Calculated properties

amorphous InGaZnO4 (cooled at 3 K/ps), O atom (neighbours Ga at 1.80 Å (which has 4 O), Zn at 1.92 Å (4 O), In at 2.09 Å (6 O)), defect-free, quenched sample 2, 1 eV broadening, energy scale calibrated to ZnO's measured peak / r2SCAN with half a core hole (remark: such values missed their lab check; a learned potential made the glass) / rising-edge energy at 0.25 Mb in the O K-edge absorption spectrum: 532.20 eV / O K-edge XAS intensity-weighted average energy (IWAE, 528–548 eV): 539.06 eV / photon energy of the 1st of 3 absorption maxima at the oxygen K edge: 534.1 eV / O K-edge XAS peak position (peak 2 of 3): 537.7 eV / energy of the 3rd of 3 peaks in the O K-edge XAS spectrum: 544.5 eV